DFT results

trigonal NpMnKO6 in P312 / HSE / calculated band gap Eg 2.90 eV
Na3TaSeS3 in R3m / HSE / calculated band gap Eg 4.06 eV
Zr3SiO8 in I-42m / HSE / calculated band gap Eg 5.66 eV
brandtite Ca2Mn(AsO4)2·2H2O / HSE / calculated band gap Eg 4.25 eV
rhombohedral AlIr3La2 in R-3m / r²SCAN / calculated band gap Eg 0.00 eV
monoclinic Zr4Sr3BaO12 in Pm / GW (G₀W₀@r2SCAN) / calculated band gap Eg 5.71 eV
triclinic C16H15NO2S in P-1 / HSE / calculated band gap Eg 3.59 eV
orthorhombic AlEu2LiSi2 in Ibam / HSE / calculated band gap Eg 0.00 eV
triclinic TiAlO3 in P1 / HSE / calculated band gap Eg 2.29 eV
CrVO4-type TiPO4 in Cmcm / r2SCAN+U / calculated band gap Eg 2.18 eV
orthorhombic CoNa5O4 in Pbca / r2SCAN+U / calculated band gap Eg 1.74 eV
orthorhombic IrCrTe in Cmcm / HSE / calculated band gap Eg 0.00 eV